According to PBEsol + Boltzmann transport, the bcc Mo(211) surface with randomly deposited C at a coverage of 8.2 atoms/nm² after annealing (sample-averaged (N = 2), 146 Å² surface area per cell) (remark: the same calculation in r2SCAN missed its lab check) has a diffusivity of surface scattering, 1 - p (0 if perfectly specular) of 0.779, a direction-averaged (ρ − ρ_bulk)·d per surface of a thick film of 8.67 μΩ cm nm, a thickness-normalised excess resistivity Δρ·d for one surface of a thick film, current in the [1-1-1] direction of 7.66 μΩ cm nm and a thickness-normalised excess resistivity Δρ·d for one surface of a thick film, current in the [01-1] direction of 9.68 μΩ cm nm.

At the LAK on r2SCAN geometries level, an O atom (bonded to 2 In and 1 Ga at 1.78 to 2.08 Å) in amorphous In-Ga oxide (In:Ga = 3:1) (defect-free, quenched sample 4) (remark: such values missed their lab check; a learned potential made the glass) shows a nuclear quadrupole coupling constant C_Q of ¹⁷O of 5.38 MHz.

At the rev-vdW-DF2//r2SCAN+rVV10 level, the etch step (*Si)2Ge(OH)2 + H2O(g) → (*Si)Ge(OH)3 + *SiH (H2O breaking the Ge-Si back bond; once the site has reacted with 1 H2O) on hydrogen-passivated Si0.5Ge0.5(100)-2×1 surface with a single H bonded to every dimer atom (Ge site with initial bond lengths Ge-O 1.79, 1.80 Å and Ge-Si 2.40, 2.41 Å, breaking the 2.41 Å bond, 1.22 nm² cell) (remark: not checked against measurements; one random arrangement of the alloy) shows a reactant adsorption energy (negative if bound) of -0.49 eV and a reaction energy from separated reactants to product of 0.02 eV.

At the HSE06 (relaxed in HSE06) level, Cl occupying the oxygen site in amorphous 1:3:2 In-Ga-Zn oxide (nearest neighbors of the original O atom: Ga (1.79 Å), Zn (1.94 Å), Zn (2.10 Å), In (2.41 Å)) (remark: a learned potential made the glass; not checked against measurements; one site in one model) shows a reaction energy for filling the oxygen vacancy with ½Cl2 (charge state 0 → +1, Fermi level at the CBM, negative if favorable) of -0.23 eV and a reaction energy for filling the oxygen vacancy with ½Cl2 (charge state +2 → +1, Fermi level at the CBM, negative if favorable) of -1.92 eV.

According to HSE06 + Boltzmann transport with a constant mean free path, hexagonal CaIn2 in P6_3/mmc, hexagonal (structure optimized with r2SCAN) (remark: the same calculation in r2SCAN missed its lab check; the mean Hall coefficient's sign depends on the scattering that is assumed; so anisotropic that a polycrystal's value can lie far from the mean) has a weak-field ordinary Hall coefficient at 295 K with the magnetic field along the a axis of -0.916 ×10⁻¹⁰ m³/C, a RH (ordinary, B → 0, B ∥ c, T = 295 K, negative if electron-like) of -13.3 ×10⁻¹⁰ m³/C and a low-field ordinary Hall constant at 295 K, averaged over field directions (positive if hole-like) of -5.04 ×10⁻¹⁰ m³/C.

At the CCSD(T)//ωB97X-D3(BJ) level, gaseous BMe2(NCO) (name: (isocyanato)dimethylborane) (remark: not checked against measurements) shows a vertical IE of 10.55 eV and an adiabatic ionisation energy of 10.08 eV.

At the scalar-relativistic r2SCAN level, an isolated neutral Ni–Mo atom pair (lowest-lying state found, measured from the free-atom dissociation limit) (remark: not checked against measurements) shows a two-body interaction energy at 1.2 Å separation of 38.81 eV, a two-body interaction energy at 1.3 Å separation of 22.88 eV, a two-body interaction energy at 1.4 Å separation of 13.14 eV, a two-body interaction energy at 1.5 Å separation of 7.195 eV, a two-body interaction energy at 1.6 Å separation of 3.575 eV and a two-body interaction energy at 1.8 Å separation of 0.113 eV.

At the LAK + Boltzmann transport with a constant mean free path level, orthorhombic Y3In5 in Cmcm, orthorhombic (after r2SCAN structural relaxation, unit cell with b < a < c) (remark: the same calculation in r2SCAN missed its lab check; the mean Hall coefficient's sign depends on the scattering that is assumed) shows a nH(295 K) from the magnitude of the mean Hall coefficient of 35.0 ×10²² cm⁻³ and a 295 K Hall mobility per nm of MFP of 0.0760 cm2/V·s.

According to ωB97M-V/SMD//B3LYP-D4 with 12 explicit outer waters, aqueous [In(NH2OH)(OH)(H2O)4]²⁺ (octahedral, singlet, ligand bound by 1 O on N, protonated at amine N; ligand, in any protonation state: hydroxylamine) has a total IAO charge on the outer water molecules of 0.65 e.

At the HSE level, Al-on-Ga substitutional defect near the amorphous HfO2/amorphous InGaZnO4 heterointerface (in the amorphous InGaZnO4, 6.4 Å away from interface 1) (remark: one site in one model; shallow levels aren't counted) shows a stable charge state q for any EF in the a-InGaZnO4 gap of 0.00 e.

According to B2GP-PLYP-D3(BJ)//ωB97X-D3(BJ), the gas-phase dissociation AlMe(NMe2) → Al(NMe2) + CH3 (remark: not checked against measurements) has a bond cleavage energy at 0 K of 1.63 eV.

At the PW6B95-D3(BJ)//ωB97X-D3(BJ) level, the reactant complex of the gas-phase oxidative addition Ir(hfac)(CO) + NH3 → IrH(hfac)(NH2)(CO) (singlet; hfac: hexafluoroacetylacetonate) (remark: not checked against measurements) shows a H − H(separated reactants) at 298 K of -213.9 kJ mol⁻¹.

At the optB88-vdW//rev-vdW-DF2 level, RhZn13 in C2/m (remark: not checked against measurements) shows a ΔfG at T = 200 °C within the harmonic approximation of -0.115 eV/atom, a ΔfG at T = 300 °C within the harmonic approximation of -0.114 eV/atom and a ΔfG at T = 400 °C within the harmonic approximation of -0.113 eV/atom.

At the r2SCAN+rVV10 level, a free-standing (210) film of 2 cation layers cut from brookite (Pbca) TiO2 (indexed on a 9.2 × 5.4 × 5.1 Å cell, bare) (remark: not checked against measurements) shows a σ_surf along the 5.12 Å cell vector (tension-positive convention) of -2.60 N/m, a surface stress component perpendicular to the 5.12 Å axis (positive in tension) of 0.04 N/m and a magnitude of the shear component of the surface stress along the 5.12 Å axis of 0.00 N/m.

At the PBE0-D3(BJ)//ωB97X-D3(BJ) level, gaseous SiHF (name: fluorosilylene) (remark: not checked against measurements) shows a vertical electron affinity (VEA) of 0.78 eV and a vertical detachment energy (VDE) of the anion of 0.95 eV.

At the LAK on r2SCAN geometries level, ZnO (space group P63mc) with 2.08% Hf occupancy of the Zn sites (8.8×10²⁰ Hf atoms per cm³) (neutral dopants on a regular lattice, r2SCAN cell of the dopant-free crystal, SOC off) (remark: not checked against measurements) shows an energy shift of the top of the valence band on doping, with the cores of the host atoms lined up of -0.011 eV, a VBM spectral weight of 86 %, a Hf contribution to the valence band maximum of 0.1 %, a CBM shift upon doping, with host-core alignment of -0.036 eV, a remaining spectral weight at the bottom of the conduction band of 99 % and a Hf character at the bottom of the conduction band of 1.2 %.

At the r2SCAN ΔSCF level, an O atom (of a hydroxyl; neighbours Zn at 1.90 Å (which has 4 O), Zn at 2.05 Å (4 O); H at 1.007 Å; 1.01 Å from the defect) at interstitial H (charge -1; as a hydroxyl; nearest metals Zn at 2.3 Å, Zn at 2.4 Å, Zn at 2.5 Å, In at 2.8 Å and Zn at 3.0 Å) in amorphous In-Zn oxide (In:Zn = 1:2) (remark: a learned potential made the glass; metals trap two of the electrons, and in HSE06 such forms are almost never as stable as charge +1; without the cell's charged background, about 0.2 eV higher per unit of positive charge) shows an O 1s core-level binding energy shift relative to the O average in the defect-free film of 0.68 eV.

According to r2SCAN+rVV10//rev-vdW-DF2, CH3/Mo5Si3(110) adlayer system with Si termination (surface cell area 1.01 nm²) (remark: not checked against measurements; the surface itself rearranges; at best metastable in rev-vdW-DF2; a forced packing, past saturation) has an adsorption energy per adsorbate averaged over the adlayer, 13.9 per square nanometre, negative if bound of -1.03 eV.

At the r2SCAN+rVV10 level, one H2 molecule in amorphous Ta2O5 (at one cell's bottleneck, in a ring of 5 Ta and 5 O atoms, centred 1.48 Å from the nearest atom of the undisturbed glass, closest contact H to O 2.12 Å, at the transition state) (remark: a learned potential made the glass) shows a maximum guest harmonic frequency in the frozen-host approximation of 4480 cm-1, a 2nd largest harmonic wavenumber of the guest species with the host immobilized of 890 cm-1, a 3rd highest harmonic frequency of the guest (host atoms fixed) of 610 cm-1, a harmonic vibrational frequency of the guest's 4th highest mode with the glass atoms frozen of 430 cm-1 and a harmonic vibrational frequency of the guest's 5th highest mode with the glass atoms frozen of 280 cm-1.

According to CCSD(T)//ωB97X-D3(BJ), the reaction AlH2Cl(g) + e⁻ → AlHCl⁺(g) + H⁻(g) + e⁻ (remark: not checked against measurements) has a thermochemical threshold at 0 K of 10.27 eV.

According to B2GP-PLYP-D3(BJ)//ωB97X-D3(BJ), dissociative electron capture by gaseous TaO(OH)2 to form the TaO(OH)⁻ anion and neutral OH (remark: not checked against measurements) has a thermochemical threshold at 0 K of 4.41 eV.

According to ωB97X-D3(BJ), the initial complex formed between GaF3 and SiF2 in the gas phase en route to the insertion product Ga(SiF3)F2 (S = 0) has a d(Ga–F) for the bond broken by the reaction of 1.90 Å, a Mayer bond order of the Ga–F bond broken in the reaction of 0.54, a gallium–silicon distance for the bond that the reaction forms of 2.93 Å, a Mayer bond order of the Ga–Si bond formed in the reaction of 0.06, a silicon–fluorine distance for the bond that the reaction forms of 1.87 Å and a Mayer bond order of the Si–F bond formed in the reaction of 0.55.

At the transition-state theory on r2SCAN+rVV10 level, the reaction [C6H4N3]* + Mo(CO)6 → [C6H4N3]Mo(CO)5* + CO at a full inhibitor layer of benzotriazole (bound by benzotriazole + NH2* → C6H4N3* + NH3; 3.4 per nm²) on NH2/NH-terminated amorphous Si3N4 (4.3 NH2/nm², 4.3 NH/nm²) (surface cell area 1.16 nm², p = 10 Pa) (remark: not checked against measurements; its edge-sharing tetrahedra may be unusually reactive; one patch of a glass that a learned potential made; other bonds change too; the slab has a lower form; with estimated vibrations) shows a log₁₀ of the net reaction rate per surface site (s⁻¹) at 150 °C, side reactions ignored of -14.0, a log₁₀ of the net reaction rate per surface site (s⁻¹) at 250 °C, side reactions ignored of -11.4 and a log₁₀ of the net reaction rate per surface site (s⁻¹) at 350 °C, side reactions ignored of -9.6.

According to r2SCAN+rVV10, a free-standing (-111) film of 5 cation layers cut from monoclinic (P21/c) ZrO2 (with 1 NH3 taken up on each face per 44 Å² cell) (remark: not checked against measurements) has a layer-averaged cation Bader charge (cation layer 1 from the surface, mean of top and bottom) of 2.64 e, a layer-averaged cation Bader charge (cation layer 2 from the surface, mean of top and bottom) of 2.68 e and a layer-averaged cation Bader charge (cation layer 3 from the surface, mean of top and bottom) of 2.68 e.